an extra Pt atom in organosilicate glass (SiCOH) with CH2 as a quarter of its bridges, Fermi level at mid-gap by DD-PBE0 on r2SCAN geometries (remark: not checked against measurements; the glass is a bond-switching model) => most stable charge state 0.00 e
amorphous 1:2:1 indium-gallium-zinc oxide, O atom (bonded to 1 In, 1 Ga and 1 Zn at 1.79 to 2.14 Å), melt-quench model no. 6, without defects by LAK on r2SCAN geometries (remark: such values missed their lab check; a learned potential made the glass) => quadrupole coupling C_Q of ¹⁷O 5.56 MHz
Ti on Ga's site with added H near the interface of amorphous Al2O3 on β-Ga2O3(-201), site 2.3 Å deep in the β-Ga2O3 layer from interface 1 by DFT-r2SCAN (remark: one site in one model; its depth differs with its charge; this method missed its lab check) => O-H bond length (charge state +2) 0.976 Å, harmonic O-H stretch wavenumber (charge state +2) 3570 cm-1, anharmonic O-H stretch wavenumber (charge state +2) 3366 cm-1, harmonic O-D stretch wavenumber (charge state +2) 2599 cm-1, anharmonic O-D stretch wavenumber (charge state +2) 2491 cm-1
amorphous In-Zn mixed oxide with a molar In-to-Zn ratio of 5:1, In atom (with a share of the trapped electrons; neighbours O at 2.13, 2.15, 2.34 and 2.54 Å; nearest metal In at 2.93 Å; 1.7 Å from the defect) at an O vacancy holding one H (charge -1; as H on metal; the missing O was bonded to 3 In; nearest metals In at 1.7 Å, In at 1.9 Å, In at 2.3 Å, Zn at 3.0 Å and In at 3.8 Å) by LAK ΔSCF on r2SCAN geometries (remark: not checked against measurements; a learned potential made the glass; it may ionize in a larger cell; metals trap two of the electrons, and in HSE06 such forms are almost never as stable as charge +1; without the cell's charged background, about 0.2 eV higher per unit of positive charge) => core-level In 3d binding-energy shift (relative to its element's mean in the defect-free film) -0.54 eV
Si(111) bearing one H on each top Si atom, 5.2 per nm² of these then exchanged for Br, one impact of a neutral 25 eV Ar atom, perpendicular incidence, target point 0.1 Å from the highest Si, line 0.11 Å from H lying 1.5 Å above the top and 0.10 Å from Si lying at the top, substrate at 0 K, depth zero at the host's highest atom and negative above it by r2SCAN molecular dynamics (remark: one trajectory, not a mean) => kinetic energy of the projectile (at 35.3 fs) 8.55 eV, kinetic energy of the projectile (at 47.2 fs) 3.13 eV, kinetic energy of the projectile (at 154.3 fs) 0.14 eV, kinetic energy of the projectile (at 260.7 fs) 1.59 eV, kinetic energy of the projectile (at 300.9 fs) 2.18 eV, kinetic energy of the projectile (at 357 fs) 2.21 eV
(Y, V)-codoped t-HfO2 (P42/nmc) with dopants on 6.25% and 6.25% of cation sites, respectively, cell and ions relaxed to zero stress, single Hf28Y2V2O64 SQS cell by r2SCAN+rVV10 (remark: the tetragonal cell is distorted, and is tetragonal only on average) => mean Born effective charge of Y 4.02 e, mean Born effective charge of Hf 5.29 e, mean Born effective charge of V 4.96 e, mean Born effective charge of O -2.59 e
Cd-doped GaP (F-43m, 6.25% of Ga sites substituted, 1.5×10²¹ cm⁻³), neutral dopants in a periodic supercell, undoped r2SCAN lattice parameters, without SOC by DFT-r2SCAN (remark: not checked against measurements) => shift of the valence band edge on doping (aligned at the host's cores) 0.194 eV, spectral weight kept by the valence band edge 90 %, share of the valence band edge on Cd 4.9 %, shift of the conduction band edge on doping (aligned at the host's cores) 0.130 eV, spectral weight kept by the conduction band edge 96 %, share of the conduction band edge on Cd 2.5 %
amorphous In-Ga mixed oxide with a molar In-to-Ga ratio of 3:1, O atom (neighbours Ga at 1.81 Å (which has 4 O), In at 2.09 Å (6 O), In at 2.13 Å (5 O)), undefected host, quenched structure no. 6, broadening width 1 eV, energies corrected to reproduce the experimental peak in ZnO by r2SCAN with a full core hole (remark: such values missed their lab check; a learned potential made the glass) => peak energy of the O K-edge absorption (5th of 5 peaks) 547.1 eV
Si(C2H5)(CH3)2–OSiH3 in an aqueous environment, starting species, no attack yet on the dash-marked bond by B3LYP-D4/C-PCM => Si-O distance (bond to the leaving group) 1.673 Å
an extra Ni atom in amorphous SiO2 of low density, charge -1, mean over cells' lowest sites by DFT-r2SCAN (remark: this method missed its lab check; the glass is a bond-switching model) => distance from Ni to its nearest atom 1.83 Å
H in the Cu (fcc) Σ7 (111) twist grain boundary, interstitial site, solute coverage 2.58 atoms/nm² by r2SCAN + Landauer transport (remark: this method missed its lab check on pure metals' clean boundaries; the solute changed the boundary's structure; may not be converged) => specific resistance added to the clean boundary's 0.021 fΩ m², specific resistance 0.125 fΩ m², mean electron reflection probability 12.3 %, Landauer conductance per area 0.9787 ×10¹⁵ S/m²
hydroxylated (0001) surface of hexagonal La2O3 with 10.0 OH groups per nm², O atom (in C7H12NOZr; bonded to H and Zr; accepting 2 H bonds from O) of the adsorbed product of the step O-Zr(C5H5)(NMe2)2* + H2O → O-Zr(C5H5)(NMe2)(OH)* + HNMe2 (earlier: ZrCp(NMe2)3 binds at O-H and loses NMe2 as HNMe2), at a coverage of 0.83/nm² by HSE06 ΔSCF on r2SCAN+rVV10 geometries (remark: its lab check passed, but had no case like this; one of several forms of this termination; the surface is metastable, as it has a lower form; the product may have lower forms; a little less sure, as it converged slowly) => core-level O 1s binding energy (from the vacuum level of the adsorbate-free surface, calibrated to one measured line) 534.50 eV
amorphous In-Ga mixed oxide with a molar In-to-Ga ratio of 2:1, In atom (neighbours O at 2.11, 2.12, 2.14 and 2.36 Å; H at 1.78 Å; nearest metal Ga at 3.04 Å; 1.78 Å from the defect) at interstitial H (charge -1; as H on metal; nearest metals In at 1.8 Å, In at 2.0 Å, Ga at 2.4 Å, Ga at 3.3 Å and Ga at 3.6 Å) by HSE06 ΔSCF on r2SCAN geometries (remark: not checked against measurements; a learned potential made the glass; usually not the lowest form at this charge; without the cell's charged background, about 0.2 eV higher per unit of positive charge) => core-level In 3d binding-energy shift (relative to its element's mean in the defect-free film) -0.03 eV
bare Pt(111), ordered monolayer of the phosphonic acid C6H6F9O3P (R-PO(OH)2 → RPO3H* + ½ H2, R = 1H,1H,2H,2H-perfluorohexyl), 2.5 molecules per nm², 1 per cell by optB88-vdW on rev-vdW-DF2 geometries (remark: not checked against measurements; noisy by about 0.05 eV) => work function of the uncoated surface 5.98 eV
AlOs in Pm-3m, Sc diffusion via vacancies, substitutional on the Al site, paired with V_Al by DFT-r2SCAN (remark: not checked against measurements; in the lowest pair an atom of Os has filled the Al vacancy and left its own site empty) => solute-vacancy binding energy (positive if they attract) 0.22 eV
alpha-alumina, C-Cu pair (C_O–Cu_i), energetically preferred configuration in each charge state by DFT-HSE06 (remark: not checked against measurements) => relaxation volume (charge -1, Fermi level at the valence band top) 18.3 Å³, relaxation volume (charge -1, Fermi level at the conduction band bottom) 10.1 Å³, slope of the formation energy with tensile biaxial strain in the (001) plane (charge -1, Fermi level at the valence band top) -451 meV/%, slope of the formation energy with tensile strain under uniaxial stress along [100] (charge -1, Fermi level at the valence band top, minimum over orientations) -177 meV/%, slope of the formation energy with tensile strain under uniaxial stress along [100] (charge -1, Fermi level at the valence band top, maximum over orientations) -146 meV/%